Simulation summary

Within LDA, Mn2Fe4Al3In3 in I4/mmm (remark: doubtful: it includes the strain energy of another functional's geometry) is found to have an excess enthalpy over a mechanical mixture of P4/mmm MnFe2Al3 and P4/mmm MnFe2In3 of 97.37 meV/atom.